First-principles data

With r²SCAN, we obtain for the (110) surface of LuAg2Cd (space group Fm-3m) a WF of 3.8 eV.
Calculations on the (001) facet of beta-tin (space group I4$_1$/amd) with r²SCAN yield a WF of 4.2 eV. In experiments on Sn (I41/amd), the work function is 4.38 eV (clean surface in vacuum).
Calculations on the (11-2) surface of MgAg2Cd2 (space group C2/m) with r²SCAN yield a WF of 4.3 eV.
Calculations on the (101) facet of orthorhombic GaY$_2$P (space group Cmcm) with r²SCAN yield a WF of 3.5 eV.
With r2SCAN+rVV10, we obtain for the (10-1) surface of RuAuSb6 (space group C2/m) a WF of 4.9 eV.
With r²SCAN, we obtain for the (0001) facet of rhombohedral Ru$_4$Ba$_7$O$_{15}$Br$_2$ (space group R$\bar{3}$m) a WF of 3.9 eV.
Calculations on the (110) facet of orthorhombic Rh$_4$Hf$_3$Si$_4$ (space group Immm) with r²SCAN yield a WF of 4.0 eV.
With r²SCAN, we obtain for the (130) surface of Ta3AlN (space group Cmcm) a WF of 4.2 eV.
Calculations on the (0001) facet of Ni$_3$Mg$_2$Si Laves phase (no spin) with r²SCAN yield a WF of 3.7 eV.
Calculations on the (101) facet of orthorhombic CuZrGe (space group Pnma) with r²SCAN yield a WF of 4.5 eV.
With r²SCAN, we obtain for the (40$\bar{1}$) facet of monoclinic GaMn$_5$ (space group C2/m) a WF of 3.8 eV.
With r²SCAN, we obtain for the (010) facet of monoclinic RuNiCe$_2$ (space group P2$_1$/c) (no spin) a WF of 3.1 eV.
Calculations on the (10-11) surface of Rh2Ge3 (space group P63/mmc) with r²SCAN yield a WF of 4.6 eV.
With RPBE, we obtain for the (010) facet of orthorhombic Ag$_2$PdSe (space group Cmcm) a WF of 4.5 eV.
With r2SCAN+rVV10, we obtain for the (012) facet of orthorhombic Zr$_3$N$_2$ (space group Fddd) a WF of 3.2 eV.
Calculations on the (010) facet of orthorhombic IrRh$_5$Hf$_4$ (space group Cmmm) with r²SCAN yield a WF of 4.2 eV.
With r²SCAN, we obtain for the (010) facet of orthorhombic Ga$_4$Rh$_2$Sc$_5$ (space group Pbam) a WF of 3.6 eV.
With r²SCAN, we obtain for the (102) facet of orthorhombic OsEr$_2$ (space group Pnma) a WF of 3.0 eV.
With r²SCAN, we obtain for the (130) facet of orthorhombic GaTi$_3$N (space group Cmcm) a WF of 4.0 eV.
Calculations on the (0001) facet of trigonal Zn$_2$Pd$_3$Er (space group P$\bar{3}$m1) with r²SCAN yield a WF of 4.6 eV.
With r²SCAN, we obtain for the (100) surface of Zr4Co2In5 (space group P2/m) a WF of 4.5 eV.
With PBEsol, we obtain for the (20$\bar{2}$1) facet of hexagonal Al$_5$Ba (space group P6/mmm) a WF of 3.3 eV.
With r²SCAN, we obtain for the (110) surface of FeAl (space group P4/mmm) a WF of 4.5 eV.
Calculations on the (013) facet of orthorhombic FeZrP (space group Pnma) with r2SCAN+rVV10 yield a WF of 3.8 eV.
Calculations on the (102) facet of tetragonal ZnCeGeO (space group P4/nmm) with r²SCAN yield a WF of 4.0 eV.
Calculations on the (11$\bar{2}$0) facet of rhombohedral lead molybdenum sulfide (space group R$\bar{3}$) with r²SCAN yield a WF of 5.3 eV.
Calculations on the (110) facet of cubic thorium dodecaboride (space group Fm$\bar{3}$m) with r2SCAN+rVV10 yield a WF of 3.5 eV.
Calculations on the (041) facet of orthorhombic SnLaH (space group Cmcm) with r²SCAN yield a WF of 3.5 eV.
With r²SCAN, we obtain for the (111) surface of Mg3Ga2Ge3 (space group Pnma) a WF of 3.7 eV.
Calculations on the (22$\bar{4}$3) facet of C40 titanium disilicide with PBEsol yield a WF of 4.2 eV. As measured, TiSi2 (Fddd) has a work function of 4.1 eV.
With r2SCAN+rVV10, we obtain for the (105) facet of orthorhombic Sc$_5$SbSe$_4$ (space group Immm) a WF of 3.4 eV.
With r²SCAN, we obtain for the (10$\bar{1}$2) facet of hexagonal Ti$_2$HfN (space group P6$_3$/mmc) a WF of 3.8 eV.